First-principles data

HISS gives orthorhombic platinum digermanide (PtGe2) (Pnnm) a calculated band gap of 0.00 eV. When it is measured, the band gap is 0 eV (metallic, no gap).
DD-RSH-CAM+SOC predicts that rutile-type zirconia has a calculated band gap of 6.47 eV. In experiments on ZrO2 (phase not stated), the band gap is 5.8 eV (gate oxide).
SCAN+rVV10 gives trigonal HfTe4V (P-3m1) (periodic 1/1 multilayer) a calculated band gap of 0.00 eV.
r²SCAN predicts that orthorhombic AsCuSe (Pnma) has a calculated band gap of 0.00 eV.
HSE06 predicts that orthorhombic GeS2Sn (Pmc2_1) (periodic 1/1 multilayer) has a calculated band gap of 1.29 eV.
HSE06+D3(BJ) predicts that rhombohedral MoNbS4 (R3m) (periodic 1/1 multilayer) has a calculated band gap of 0.00 eV.
B3LYP predicts that BaSrTi2O6 (Pmm2) (2 + 2 superlattice) has a calculated band gap of 3.75 eV. Measurements on Ba0.5Sr0.5TiO3 (alloy, Pm-3m) find an optical gap of 3.05 eV (film, spin-coated at 5500 rpm on Si, annealed at 850 C, Tauc plot from reflectance).
LDA gives rutile germanium dioxide a calculated band gap of 1.78 eV. Measurements on it find an optical gap of 5.35 eV (rutile, direct-allowed transition).
HSE06 predicts that trigonal AsBiPb2Rb2 (P3m1) (remark: doubtful) has a calculated band gap of 0.50 eV.
GGA-PBEsol predicts that orthorhombic BiLuO2Y (Cmmm) (periodic 1/1 multilayer) has a calculated band gap of 0.00 eV.
TPSSh predicts that orthorhombic copper indium telluride (CuInTe2) (Pmn2_1) has a calculated band gap of 0.19 eV. As measured, CuInTe2 (I-42d) has a band gap of 0.96 eV (approximate).
HSE06 gives orthorhombic Al2Ta (Pnma) a calculated band gap of 0.00 eV.